First-principles data

(10-10)-oriented TiSi surface (P6_3/mmc), film thickness 5.9 Å
functional: PBEsol
work function: 4.5 eV

WMoTe4, Bi replacing Te (next to 2 Mo and 1 W) in a sheet, 1-in-24 replacement
functional: BLYP
work function: 4.5 eV

RuCuAl4 (I422), (100) surface, 11.9 Å film
functional: r2SCAN+rVV10
work function: 4.3 eV

(110)-oriented TaNbC2 surface (P4/mmm), film thickness 4.5 Å
functional: PBEsol
work function: 3.4 eV

(10-10)-oriented hexagonal Laves phase CaMg2 surface, film thickness 10.8 Å
functional: r²SCAN
work function: 3.1 eV

(101)-oriented CuO surface (P4_2/mmc), film thickness 10.3 Å
functional: WC
work function: 5.5 eV
experiment: CuO (tenorite, C2/c): work function 5.3 eV

HfZrC2 (P4/mmm), (110) surface, 4.7 Å film
functional: PBEsol
work function: 3.1 eV

(001)-oriented Co3B surface (Pnma), film thickness 8.7 Å
functional: PBEsol
work function: 5.0 eV

(100)-oriented FeCo2Ni surface (I-4m2), film thickness 5.2 Å
functional: WC
work function: 4.4 eV

(010)-oriented TiPtSi surface (Pnma), film thickness 5.7 Å
functional: PBEsol
work function: 4.4 eV

(001)-oriented CaBi2 surface (Cmcm), film thickness 9.1 Å
functional: PBEsol
work function: 3.6 eV

(100)-oriented NbTa surface (Cmmm), film thickness 9.8 Å
functional: PBE
work function: 3.6 eV

(10-10)-oriented hexagonal Pd2As surface, film thickness 17.3 Å
functional: r²SCAN
work function: 4.8 eV

(001)-oriented MnP-type MoAs surface, film thickness 9.6 Å
functional: PW91
work function: 4.6 eV

(110)-oriented MgAg2Cd surface (Fm-3m), film thickness 7.0 Å
functional: r²SCAN
work function: 4.3 eV

(100)-oriented YCuCoP2 surface (I-4m2), film thickness 7.7 Å
functional: LDA
work function: 4.2 eV

HfTaSe4, Bi replacing Se (next to 2 Hf and 1 Ta) in a sheet, doped with 6.25% bismuth
functional: PBE
remark: doubtful
work function: 5.0 eV

RuCo2, (100) film, about 9 Å thick ({10-12} on the underlying hexagonal axes), with Al for the outermost Co
functional: LDA
remark: doubtful
work function: 4.5 eV

TaWS4, La replacing Ta in a sheet, 1-in-6 replacement
functional: PBEsol
work function: 5.8 eV

PtPdGeSi (P21/m), (010) surface, 7.2 Å film
functional: PBE
work function: 4.7 eV

(001)-oriented TaGaAs surface (C2), film thickness 4.5 Å
functional: LDA
work function: 4.1 eV

(0001)-oriented 4H hexagonal Ag surface, film thickness 7.2 Å
functional: PBE
work function: 4.5 eV
experiment: Ag (Fm-3m): work function 4.7 eV (clean surface)

(100)-oriented CoPdSi2 surface (P2_1), film thickness 13.9 Å
functional: PBE
work function: 4.6 eV

(110)-oriented TaVC2 surface (P4/mmm), film thickness 6.5 Å
functional: WC
work function: 3.8 eV

(110)-oriented Li2AuGa surface (F-43m), film thickness 6.5 Å
functional: PBEsol
work function: 3.8 eV

Nb3Au2, (001) surface slab, ≈8-Å-thick layer
functional: PBE
work function: 4.7 eV

HfCoNiSi2 (I-4m2), (100) surface, 7.5 Å film
functional: vdW-DF-cx
work function: 4.3 eV

NbC, (001) surface slab, thickness of about 9 Å, with substitution of the outermost Nb by Hf
functional: PBE
work function: 3.5 eV

(110)-oriented Co3NiB2 surface (Fmm2), film thickness 5.4 Å
functional: PBE
work function: 4.7 eV

WSi3C4 (P3m1), (11-20) surface, 7.8 Å film
functional: r2SCAN+SOC
work function: 4.8 eV

(100)-oriented C54 TiGe2 surface, film thickness 3.7 Å
functional: PBEsol
work function: 4.1 eV

Zr2Te3Se, two-dimensional (2D) nanosheet
functional: HSE06
remark: doubtful: this k-mesh is coarse for a metal
work function: 4.7 eV